{"formula": "orthorhombic Ba2SnSe3F2", "sg": "Pnma", "xc": "G0W0@r2SCAN (with r2SCAN's spin-orbit coupling added)", "calculated direct QP gap (G₀W₀+SOC) [eV]": 3.27, "calculated G0W0+SOC direct–fundamental gap difference [eV]": 0.00}
{"formula": "rhombohedral Lu3MgCo7Ga", "sg": "R3m", "xc": "r2SCAN", "largest site-resolved magnetic moment [μ_B]": 1.65, "magnetisation μ0M [T]": 0.60, "absolute spin polarisation at the Fermi level [%]": 24, "energy change from FM to the most stable non-FM ordering [meV per magnetic atom]": 16.4}
{"formula": "triclinic Ta2Mo16H3Te24", "sg": "P-1", "case": "(100) slab", "xc": "r2SCAN", "surface energy σ [J m⁻²]": 0.3}
{"formula": "rhombohedral CoPt3", "sg": "R-3m", "xc": "r2SCAN", "shear modulus [GPa]": 89, "E [GPa]": 238}
{"formula": "monoclinic BiCuMg2W4O16", "sg": "P2/c", "xc": "HSE06", "ΔHf [eV per atom]": -2.1}
{"formula": "W2P", "sg": "P4/nmm", "xc": "LDA", "ΔHf [eV per atom]": -0.2}
{"formula": "CaTi2O5", "sg": "Pbam", "case": "put: donor, on: anion, density: saturated, kelvin: 300, level: hse06-edges", "xc": "py-sc-fermi, on r2SCAN's energies with HSE06's band edges", "log₁₀ of the 300 K free-electron density in electrons per cubic centimeter": 16.2, "depth of the electron chemical potential below the bottom of the conduction band at room temperature [eV]": 0.24}
{"formula": "trigonal LiGaO2", "sg": "P-3m1", "xc": "r2SCAN+rVV10", "mass density [g/cm3]": 4.50, "signed distance to the hull of all other phases (positive above) [meV per atom]": 189, "crystal binding energy relative to isolated atoms [eV per atom]": 4.65, "experiment": "LiGaO2 (phase not stated): density = 4187 kg/m³ (single crystal, orthorhombic 2mm)"}
{"formula": "orthorhombic SrSmInS4", "sg": "Pnma", "xc": "r2SCAN+rVV10", "ΔHf [eV per atom]": -1.9}
{"formula": "triclinic RbK6Mo3O13", "sg": "P-1", "xc": "r2SCAN+U", "E [GPa]": 30}
{"formula": "monoclinic ZnBe4O5", "sg": "P21", "xc": "r2SCAN", "signed distance to the hull of all other phases (positive above) [meV per atom]": 36}
{"formula": "TiTa3S6", "sg": "Cmcm", "xc": "r2SCAN+rVV10", "bulk modulus [GPa]": 99}
{"formula": "rhombohedral KNa2Cu3P2", "sg": "R-3m", "xc": "DD-r2SCANH with spin-orbit coupling", "calculated bandgap energy [eV]": 1.2}
{"formula": "orthorhombic KLu2CuSe4", "sg": "Cmcm", "xc": "r2SCAN+rVV10", "volume per atom [Å³/atom]": 24}
{"formula": "tetragonal ZrGeAs", "sg": "P4/nmm", "xc": "r2SCAN", "ΔHf [eV per atom]": -0.8}
{"formula": "Li2ZnGaAlS5", "sg": "C2", "case": "P on S's site", "xc": "r2SCAN+rVV10, against HSE06's band edges", "acceptor level position above Ev [eV]": 1.10, "trap depth of the deepest defect level, relative to the nearest band edge [eV]": 1.10, "E_peak of the acceptor emission [eV]": 2.66, "classical capture barrier height in the configuration coordinate diagram [eV]": 4.64}
{"formula": "monoclinic BaPrAlTiO6", "sg": "P21/m", "xc": "r2SCAN", "volume per atom [Å³/atom]": 12}
{"formula": "Ti3VO8", "sg": "C222", "xc": "r2SCAN+U", "ΔHf [eV per atom]": -3.0}
{"formula": "Be2NiMnAl2O8", "sg": "P21/m", "case": "(210) surface", "xc": "r2SCAN+U", "remark": "may be polar", "surface energy σ [J m⁻²]": 2.0}
{"formula": "trigonal Li2HfN2", "sg": "P-3m1", "xc": "HSE06", "calculated smallest direct band-gap energy Eg,dir [eV]": 3.87, "calculated Eg^SOC [eV]": 2.89}
{"formula": "CoRu2Zn", "sg": "P-6m2", "case": "(0001) surface, slab: large", "xc": "r2SCAN", "ΔE_N* (r2SCAN) [eV]": -1.16, "ΔE_O* (r2SCAN) [eV]": -0.55, "r²SCAN adsorption energy difference ΔE_N* − ΔE_O* [eV]": -0.61}
{"formula": "rhombohedral BaThS2", "sg": "R-3m", "xc": "r2SCAN", "volume per atom [Å³/atom]": 27}
{"formula": "tetragonal HfSiAs", "sg": "P4/nmm", "case": "(001) slab, slab: large", "xc": "RPBE", "DFT (RPBE) adsorption energy for S* [eV]": -0.14}
{"formula": "LiCd2AlSiP4", "sg": "C2", "xc": "r2SCAN", "shear modulus [GPa]": 44, "E [GPa]": 110}